DFT results

With rVV10, we obtain for Cl_S (site 2 of 4) in TaMoS2Te2 [P3m1, #156] (1 in 12) a density of states N(E) averaged over approximately E_F ± 0.4 eV of 0.643 states/eV per atom, a near-E_F spin polarization of 0.25 % and a maximum spin magnetic moment on a single atom of 0.214 μ_B.
Calculations on Y2Pt4AgAl3 [P-4m2, #115] with GGA-PBEsol yield a density of states N(E) averaged over approximately E_F ± 0.4 eV of 0.452 states/eV per atom, a G_VRH of 35.67 GPa, a VRH Young's modulus of 98.47 GPa, an elastic stiffness constant C11 of 163.5 GPa, an elastic stiffness constant C12 of 129.7 GPa and an elastic stiffness constant C13 of 117.3 GPa.
Calculations on Na_Ta in Ta2Co [I4/mcm, #140] (1 in 16) with HSE yield a density of states N(E) averaged over approximately E_F ± 0.4 eV of 0.629 states/eV per atom.
Calculations on Vac_Ba (q = 0) in BaPdP [P213, #198] (24-atom cell) with GGA-PBEsol yield a density of states N(E) averaged over approximately E_F ± 0.4 eV of 0.432 states/eV per atom.
Calculations on BaSr3Ni2O8 [Amm2] with GGA-PBEsol yield a density of states N(E) averaged over approximately E_F ± 0.4 eV of 0.931 states/eV per atom, a near-E_F spin polarization of -25.57 %, a maximum spin magnetic moment on a single atom of 0.303 μ_B and an energy of mixing ΔE_mix (reference states: Ba2NiO4 and Sr2NiO4, both in space group I4/mmm) of 8.240 meV atom⁻¹.
With AM05, we obtain for a neutral Co-on-Al antisite (11-fold site) in Sc3Co2Al4 [P-6] (27-atom cell) a density of states N(E) averaged over approximately E_F ± 0.4 eV of 0.765 states/eV per atom, a near-E_F spin polarization of -4.19 %, a total spin magnetic moment of the cell of 0.981 μ_B and a maximum spin magnetic moment on a single atom of 0.450 μ_B.
With MS-B86bl, we obtain for Ir substituting for Ru (14-fold site) in CaNb2Ru3 [P4/mmm] (1 in 12) a density of states N(E) averaged over approximately E_F ± 0.4 eV of 0.774 states/eV per atom.
Calculations on Ca2Sr6NiPd [Amm2, #38] with OFR2 yield a density of states N(E) averaged over approximately E_F ± 0.4 eV of 0.731 states/eV per atom.
With DFT-LDA, we obtain for P_Rh (q = 0) (14-fold site) in Sc2Rh5P2 [P4/mmm, #123] (36-atom cell) a density of states N(E) averaged over approximately E_F ± 0.4 eV of 0.435 states/eV per atom.
With optB88-vdW, we obtain for a neutral Al vacancy (site 2 of 3) in MoRu4Al3 [P4/mmm] (32-atom cell) a density of states N(E) averaged over approximately E_F ± 0.4 eV of 0.575 states/eV per atom.
Calculations on V substituting for Al in Pt3Al [P4/mbm] (1 in 8) with GGA-PBEsol yield a density of states N(E) averaged over approximately E_F ± 0.4 eV of 0.548 states/eV per atom.
Calculations on Sc2Pd2Ge3 [Cmcm, #63] with HSEsol yield a density of states N(E) averaged over approximately E_F ± 0.4 eV of 0.360 states/eV per atom.
With GGA-PBEsol, we obtain for Ga substituting for Mg in MgCu2O3 [Pmmn] (1 in 8) a density of states N(E) averaged over approximately E_F ± 0.4 eV of 0.398 states/eV per atom.
Calculations on Bi_Pt (site 4 of 4) in VPt4S3Se7 [Cm, #8] (12.5% Bi) with DFT-LDA (remark: doubtful: the cells may differ in a second way, such as a distortion that only some of them made, so their differences needn't come from the stated change) yield a density of states N(E) averaged over approximately E_F ± 0.4 eV of 0.367 states/eV per atom, a near-E_F spin polarization of 30.29 %, a total spin magnetic moment of the cell of 2.359 μ_B and a maximum spin magnetic moment on a single atom of 1.246 μ_B.
Calculations on Vac_Zn (q = 0) (site 1 of 3) in La2AgZn4Ge3 [P-4m2, #115] (30-atom cell) with GGA-PBEsol yield a density of states N(E) averaged over approximately E_F ± 0.4 eV of 0.338 states/eV per atom.
With r²SCAN, we obtain for Ru_Fe in D019 Fe3Ga [P63/mmc, #194] (1 in 18) a density of states N(E) averaged over approximately E_F ± 0.4 eV of 0.587 states/eV per atom, a near-E_F spin polarization of -42.98 %, a total spin magnetic moment of the cell of 43.6 μ_B and a maximum spin magnetic moment on a single atom of 2.736 μ_B.
With HISS, we obtain for O_i (q = 0) in YIn7 [Fm-3m, #225] (32-atom cell) a density of states N(E) averaged over approximately E_F ± 0.4 eV of 0.405 states/eV per atom.
With r²SCAN-L, we obtain for La2IrPt3Si4 [P-4m2, #115] a density of states N(E) averaged over approximately E_F ± 0.4 eV of 0.484 states/eV per atom.
With r²SCAN, we obtain for B_N (next to 2 Hf, 2 Ti and 2 V) in Hf2Ti3VN6 [Pm, #6] (1 in 12) a density of states N(E) averaged over approximately E_F ± 0.4 eV of 0.386 states/eV per atom, a near-E_F spin polarization of 7.09 %, a total spin magnetic moment of the cell of 2.655 μ_B and a maximum spin magnetic moment on a single atom of 1.229 μ_B.
Calculations on Vac_Si (q = 0) (next to 1 Nb, 5 Si and 4 Ti) in HfTiNbSi6 [Cm, #8] (36-atom cell) with r²SCAN-L yield a density of states N(E) averaged over approximately E_F ± 0.4 eV of 0.577 states/eV per atom.
With HSE, we obtain for Pd substituting for Rh (next to 2 Al and 10 Rh) in Rh7Al [Fm-3m] (1 in 28) a density of states N(E) averaged over approximately E_F ± 0.4 eV of 0.622 states/eV per atom.
Calculations on Pd_Rh (next to 2 Cu, 6 Mg and 6 Rh) in Mg5Rh6Cu [C2/m, #12] (1 in 12) with DFT-LDA yield a density of states N(E) averaged over approximately E_F ± 0.4 eV of 0.857 states/eV per atom.
Calculations on Si_Au (q = 0) in LaYAuSi3 [Fmmm, #69] (24-atom cell) with mTASK yield a density of states N(E) averaged over approximately E_F ± 0.4 eV of 0.284 states/eV per atom.
Calculations on SmCoSi3 [Fmm2, #42] with HSEsol yield a density of states N(E) averaged over approximately E_F ± 0.4 eV of 0.353 states/eV per atom and a maximum spin magnetic moment on a single atom of 5.295 μ_B.